Computed values

formula	symmetry	case	method	result
Hf2TiNi2Pt2As4	No. 6	-	DFT (r2SCAN)	bulk modulus B 138 GPa
RaSr2Y6O12	P-6	-	DFT (r2SCAN)	electron DOS mass mde 1.1 m_0; effective conduction band density of states (300 K) 2.9e+19 cm^-3; CB1–CB2 separation 1.10 eV; effective mass of a hole (m*h) 7.7 m_0; effective hole mass for density of states calculations 13 m_0; 300 K effective density of valence-band states NV 1.1e+21 cm^-3
Sc6SiTe3Se2	No. 12	-	DFT (r2SCAN)	reflectance at 450 nm 30 %; reflectance at 550 nm 31 %; reflectance at 633 nm 31 %; reflectance at 650 nm 31 %
Sc2Cu2Ga3	Cmcm	-	DFT (r2SCAN)	reflectance at 450 nm 43 %; reflectance at 550 nm 56 %; reflectance at 633 nm 55 %; reflectance at 650 nm 54 %
CuCdZnF6	P-31c	-	r2SCAN shifted to the HSE06 gap	ordinary refractive index at 589 nm 1.52; c-axis refractive index at 589 nm 1.50
CaY2Te3	No. 71	-	r2SCAN+rVV10	λ at the reflectance dip 550 nm; minimum reflectance of the dip 10 %
CuIn5Te8	P-42m	-	r2SCAN+rVV10	Bader partial charge averaged over Cu sites 0.21 e; Bader partial charge averaged over In sites 0.79 e; Bader partial charge averaged over Te sites -0.52 e
CsPu(PO4)2	P-3	-	DFT (r2SCAN)	P–O nearest-neighbor distance 1.48 Å; Pu–O nearest-neighbor distance 2.14 Å; Cs–O nearest-neighbor distance 3.20 Å
ErCuGe	No. 186	-	DFT (r2SCAN)	reflectance at 450 nm 52 %; reflectance at 550 nm 63 %; reflectance at 633 nm 62 %; reflectance at 650 nm 61 %
YbPdCu4	No. 216	-	DFT (r2SCAN)	average QTAIM atomic volume of Yb 13.9 Å³; average QTAIM atomic volume of Pd 19.2 Å³; average QTAIM atomic volume of Cu 13.0 Å³
SrAuO2	No. 51	-	DFT (r2SCAN)	ωp 4.27 eV; Fermi velocity vF (rms) 9.35 ×10⁵ m/s; ρλ 25.7 ×10⁻¹⁶ Ω m²; min. plasma freq. 0.41 eV; largest principal plasma frequency 7.32 eV; resistivity scaling figure of merit ρλ for the best axis 8.73 ×10⁻¹⁶ Ω m²
LaGdZn6Si3	No. 174	155Gd Mössbauer effect	DFT (r2SCAN)	δ(Gd) relative to the SmPd3 source 0.64 mm/s; signed quadrupole coupling constant (QCC) of Gd -1.54 mm/s; Vzz(Gd) -3.50 ×10²¹ V/m²; gadolinium electric field gradient (EFG) asymmetry parameter 0.00